Computed values

Q: What does LAK on r2SCAN geometries give for an O atom (bonded to 3 In; 2.76 Å from the defect) at an O vacancy holding one H (charge -1; as H on metal; the missing O was bonded to 2 In and 2 Zn; nearest metals Zn at 1.8 Å, In at 2.1 Å, Zn at 2.1 Å, In at 2.4 Å and Ga at 3.3 Å) in melt-quenched amorphous InGaZnO₄ (quench rate 270 K/ps) (remark: such values missed their lab check; a learned potential made the glass; it may ionize in a larger cell; metals trap two of the electrons, and in HSE06 such forms are almost never as stable as charge +1)?
A: The ¹⁷O quadrupole coupling C_Q (eQV_zz/h) is 5.69 MHz.

Task: estimate the HSE06 on r2SCAN geometries result for an O atom (bonded to 3 Ga at 1.85 to 2.06 Å) in a-Ga₂O₃ (defect-free, quenched sample 1) (remark: such values missed their lab check; a learned potential made the glass).
Answer: ¹⁷O quadrupole coupling C_Q (eQV_zz/h) 5.31 MHz

Q: What does r2SCAN meta-GGA give for an O atom (bonded to 4 In at 2.11 to 2.39 Å) in a-InGaZnO (In:Ga:Zn = 2:2:1) (defect-free, quenched sample 3) (remark: such values missed their lab check; a learned potential made the glass)?
A: The ¹⁷O quadrupole coupling C_Q (eQV_zz/h) is -2.12 MHz and the electric-field-gradient (EFG) asymmetry η is 0.40.

Q: What does LAK on r2SCAN geometries give for an O atom (bonded to 2 Ga and 2 Zn; 3.50 Å from the defect) at an O vacancy (charge 0; the missing O was bonded to 1 In, 1 Ga and 1 Zn; nearest metals Ga at 1.5 Å, Zn at 1.6 Å, In at 2.2 Å, Zn at 3.3 Å and Zn at 3.4 Å) in a-InGaZnO (In:Ga:Zn = 2:1:2) (remark: such values missed their lab check; a learned potential made the glass)?
A: The ¹⁷O quadrupole coupling C_Q (eQV_zz/h) is -3.07 MHz.

Task: estimate the r2SCAN meta-GGA result for an O atom (bonded to 1 In, 2 Ga and 2 Zn; to 1 In, 2 Ga and 1 Zn without the defect; 3.44 Å from the defect) at an O vacancy holding one H (charge -1; as H on metal; the missing O was bonded to 3 In and 1 Zn; nearest metals In at 1.7 Å, In at 2.1 Å, In at 2.5 Å, In at 2.7 Å and Zn at 3.7 Å) in a-InGaZnO (In:Ga:Zn = 3:1:2) (remark: such values missed their lab check; a learned potential made the glass; it may ionize in a larger cell; metals trap two of the electrons, and in HSE06 such forms are almost never as stable as charge +1).
Answer: ¹⁷O quadrupole coupling C_Q (eQV_zz/h) 3.22 MHz and electric-field-gradient (EFG) asymmetry η 0.41

Q: What does HSE06 on r2SCAN geometries give for an O atom (bonded to 1 In, 1 Ga and 1 Zn; 3.66 Å from the defect) at interstitial H (charge +1; as a hydroxyl; nearest metals Ga at 2.4 Å, In at 2.6 Å, In at 2.6 Å, Zn at 2.7 Å and Zn at 2.9 Å) in a-InGaZnO (In:Ga:Zn = 1:3:6) (remark: such values missed their lab check; a learned potential made the glass)?
A: The ¹⁷O quadrupole coupling C_Q (eQV_zz/h) is 3.67 MHz.

Task: estimate the HSE06 on r2SCAN geometries result for an O atom (bonded to 3 In; 3.91 Å from the defect) at interstitial H (charge +1; as a hydroxyl; nearest metals Ga at 2.3 Å, Ga at 2.3 Å, Ga at 2.5 Å, Ga at 2.9 Å and In at 3.2 Å) in amorphous In-Ga mixed oxide with a molar In-to-Ga ratio of 1:1 (remark: such values missed their lab check; a learned potential made the glass).
Answer: ¹⁷O quadrupole coupling C_Q (eQV_zz/h) 5.57 MHz

Task: estimate the LAK on r2SCAN geometries result for an O atom (bonded to 4 In; to 3 In without the defect; 2.89 Å from the defect) at interstitial H (charge +1; as a hydroxyl; nearest metals In at 2.6 Å, In at 2.7 Å, In at 2.8 Å, In at 2.9 Å and In at 3.0 Å) in amorphous In-Ga mixed oxide with a molar In-to-Ga ratio of 3:1 (remark: such values missed their lab check; a learned potential made the glass; includes a lasting rearrangement of the glass).
Answer: ¹⁷O quadrupole coupling C_Q (eQV_zz/h) -3.37 MHz

Q: What does HSE06 on r2SCAN geometries give for an O atom (bonded to 4 In; 3.10 Å from the defect) at an O vacancy (charge +2; the missing O was bonded to 4 In; nearest metals In at 2.3 Å, In at 2.3 Å, In at 2.3 Å, In at 2.5 Å and In at 3.3 Å) in amorphous In-Zn mixed oxide with a molar In-to-Zn ratio of 1:1 (remark: such values missed their lab check; a learned potential made the glass; the structure isn't a minimum in HSE06; includes a lasting rearrangement of the glass)?
A: The ¹⁷O quadrupole coupling C_Q (eQV_zz/h) is -1.30 MHz.

Q: What does HSE06 on r2SCAN geometries give for an O atom (bonded to 1 In, 1 Ga and 2 Zn; 2.95 Å from the defect) at an O vacancy holding one H (charge -1; as H on metal; the missing O was bonded to 3 In and 1 Zn; nearest metals Zn at 1.9 Å, In at 2.2 Å, In at 2.2 Å, In at 2.8 Å and Zn at 3.5 Å) in a-InGaZnO (In:Ga:Zn = 2:1:1) (remark: such values missed their lab check; a learned potential made the glass; it may ionize in a larger cell; metals trap two of the electrons, and in HSE06 such forms are almost never as stable as charge +1)?
A: The ¹⁷O quadrupole coupling C_Q (eQV_zz/h) is 2.81 MHz.

Q: What does LAK on r2SCAN geometries give for an O atom (bonded to 1 In, 1 Ga and 1 Zn at 1.81 to 2.12 Å) in a-InGaZnO (In:Ga:Zn = 1:2:1) (defect-free, quenched sample 1) (remark: such values missed their lab check; a learned potential made the glass)?
A: The ¹⁷O quadrupole coupling C_Q (eQV_zz/h) is 4.87 MHz.

Q: What does LAK on r2SCAN geometries give for an O atom (bonded to 2 In and 2 Zn; 3.73 Å from the defect) at interstitial H (charge -1; as a hydroxyl; nearest metals In at 2.7 Å, In at 2.8 Å, In at 2.9 Å, Ga at 2.9 Å and Zn at 3.1 Å) in a-InGaZnO (In:Ga:Zn = 3:1:1) (remark: such values missed their lab check; a learned potential made the glass; it may ionize in a larger cell; metals trap two of the electrons, and in HSE06 such forms are almost never as stable as charge +1; includes a lasting rearrangement of the glass)?
A: The ¹⁷O quadrupole coupling C_Q (eQV_zz/h) is 2.55 MHz.